Simulation summary

dissociation of adsorbed CH3CH2I into CH2CH2I* and H* on Ru(0001) bearing 1.3 1,5-cyclooctadiene per nm², 1.59 nm² cell, cod: 1,5-cyclooctadiene by optB88-vdW//rev-vdW-DF2 (remark: the same calculation in rev-vdW-DF2 missed its lab check on clean surfaces' barriers; any barrier to entering the layer is left out; the saddle is mainly another motion than the bond's breaking; a reactant or product has no intact minimum; further bonds break past the saddle) → apparent activation energy relative to the gas-phase reactant -1.13 eV
monoclinic ZrO2, Ta_Zr–N_O pair, charge -1, spin 1/2, on the O site with 4 Zr at a mean 2.21 Å, about C1 symmetry, nucleus: Zr with 7 O at 2.05 to 2.29 Å, 3.48 Å from the atom with the most spin by HSE06 (remark: hardly checked against measurements for such a metal; the isotropic part is numerically unsure by about 3 MHz; the isotropic part lacks core polarization) → zirconium-91 principal hyperfine coupling (smallest in magnitude) -8.30 MHz, intermediate-magnitude principal value of the ⁹¹Zr hyperfine tensor -9.65 MHz, A(⁹¹Zr) principal value (largest in magnitude) -10.2 MHz
Nb1 Si2 (space group P6_222), Os diffusing by the vacancy mechanism, Nb-site substitutional–vacancy pair, vacancy also on the Nb site by PBEsol on r2SCAN geometries (remark: not checked against measurements; an upper bound; activation energies built on it missed their lab check) → Em along [001] 5.25 eV, upper bound on the migration barrier for three-dimensional diffusion 5.55 eV, energy of the highest solute–vacancy exchange transition state above the lowest-energy solute–vacancy pair 4.73 eV
As_Ga in the vicinity of the Al2O3/In0.5Ga0.5As(001) (As-terminated) interface, d = 5.4 Å from interface 2 into In0.5Ga0.5As, bottom As-terminated (001) face of In0.5Ga0.5As facing Al2O3, 4-fold As coordination by HISS (remark: one site in one model; a metastable level in HSE06; not converged with the cell's size; the same calculation in HSE06 missed its lab check) → thermodynamic charge transition level ε(-1/-2) referenced to the In0.5Ga0.5As valence band maximum 0.83 eV
[Ca(C5H7O2)(OH)(H2O)3] in water, distorted octahedral, singlet, ligand bound by 2 carbonyl O; ligand, in any protonation state: acetylacetonate by ωB97M-V/SMD//B3LYP-D4 with no outer waters → energy of the highest occupied molecular orbital -8.468 eV, LUMO energy level (E_LUMO, potentially a diffuse state) 0.502 eV, Gibbs energy of solvation in a continuum solvent -180.9 kJ/mol, electric dipole moment 11.35 D
V_O + H near the interface of a-Hf0.5Zr0.5O2 on a-SiO2, within non-crystalline Hf0.5Zr0.5O2, 0.3 Å from interface no. 1 by HSE06 (remark: one site in one model; includes a wider rearrangement of the stack; its depth differs with its charge; not checked against measurements) → Eb(H) at EF = EC of a-Hf0.5Zr0.5O2 (vs. free H atom, Eb > 0 means bound) 3.85 eV
post-reactive complex for RhCl3 + SiH(CH3)3 → RhHCl2 + SiCl(CH3)3 (ligand exchange, gas phase), 2S+1 = 1 by ωB97M-V//ωB97X-D3(BJ) (remark: not checked against measurements; a ground state's spin is unsure) → enthalpy relative to the separated reactants at 298 K -211.6 kJ/mol
bare Ge(100), with buckled dimers (p(2×2)), N atom (in C4H13N2Si; bonded to 2 C and Si) of the adsorbed product of the step SiH(NMe2)3 → SiH(NMe2)2* + NMe2*, coverage 0.78 per nm² by HSE06 ΔSCF on r2SCAN+rVV10 geometries (remark: not checked against measurements; the product may have lower forms) → N 1s XPS chemical shift vs. gas-phase SiH[N(CH3)2]3 (N bonded to 2 C and Si) 0.17 eV
rutile-phase GeO2 (space group P42/mnm) with 3.12% of the O atoms replaced by F (2.2×10²¹ cm⁻³), periodic neutral impurities, r2SCAN lattice of the undoped host, spin-orbit coupling neglected by TASK on r2SCAN geometries (remark: not checked against measurements) → EF − EC 1.465 eV
2H-MoTe2 (P63/mmc) substitutionally doped with osmium to 5.4×10²⁰ cm⁻³ (4.17% of the molybdenum sites), bulk layered material, dopants in the neutral charge state, periodically repeated, pristine-host r2SCAN+rVV10 cell, C2v (mm2) point symmetry at the dopant site, without SOC by HSE06 on r2SCAN+rVV10 geometries (remark: not checked against measurements) → ΔE of the lowest split CBM level (doped minus undoped) -0.054 eV, spectral weight of the lowest sublevel of the split CBM 21 %, ΔE of the second-lowest split CBM level (doped minus undoped) 0.024 eV, unfolding weight of the second CBM sublevel in order of increasing energy 56 %, shift of the third-lowest component of the split CBM relative to the undoped CBM 0.213 eV, spectral weight of the third-lowest level into which the conduction band edge splits 14 %
regular Ge-Ge bond with added NH near the interface of nitrided GeO2 on Ge(001), Ge side of interface 2, d = 1.1 Å by HSE06 (remark: one site in one model; its rebonding leaves an atom further out short of a bond) → net spin magnetic moment in charge state +2 0.00 Bohr magnetons
amorphous Ga-Zn-O with Ga:Zn = 2:1, Ga atom (bonded to 3 O and 1 H; to 4 O without the defect; 1.73 Å from the defect) at an O vacancy holding one H (charge -1; as H on metal; the missing O was bonded to 2 Ga and 1 Zn; nearest metals Ga at 1.8 Å, Ga at 1.9 Å, Ga at 3.1 Å, Ga at 3.1 Å and Zn at 3.3 Å) by LAK on r2SCAN geometries (remark: such values missed their lab check; a learned potential made the glass; metals trap two of the electrons) → gallium-71 quadrupolar coupling C_Q -23.0 MHz
hydrogen interstitial close to the amorphous La2O3/amorphous SiO2 interface, d = 1.6 Å from interface 2 into a-La2O3, first shell: 1 La / 1 O (charge +1), 3 La (charge -1) by HISS (remark: one site in one model; the same calculation in HSE06 missed its lab check) → trap energy ET − EV for the +1/-1 transition, with respect to the a-La2O3 valence band 3.72 eV
rhodium (100) surface, bare before adsorption, with 10.5 × 10¹⁴ Br atoms/cm² adsorbed, periodic surface cell, 1.15 nm² in area by r2SCAN+rVV10 (remark: a rebuilt layer, which a real surface needn't reach; its electronic state is in doubt; r2SCAN+rVV10's magnetism here may be an artefact) → mean Bader charge before the modification, lifted surface Rh bonded to 5 Br of the added atoms -0.04 e, mean Bader charge after the modification, lifted surface Rh bonded to 5 Br of the added atoms 0.70 e
aqueous cleavage of the Ge-O bond of Ge(GeH3)(OH)2-OGeH3 (a cluster model of germanium's native oxide) by H2O2 (keeping its O-O bond), associative attack at 1 molar etchant, with 3 more water molecules included explicitly by LC-ωPBE-D3(BJ)/SMD//B3LYP-D4 (remark: this method missed its lab check; the change with temperature is unreliable) → log10 k (Eyring, per bond, k in s⁻¹, 80 °C, 1 M etchant) -1.9
ZrC (space group Fm-3m), Mn migration by the interstitial mechanism by PBEsol on r2SCAN geometries (remark: not checked against measurements) → migration energy for three-dimensional diffusion 0.88 eV, highest saddle-point energy along the Mn diffusion path relative to bulk Mn 6.68 eV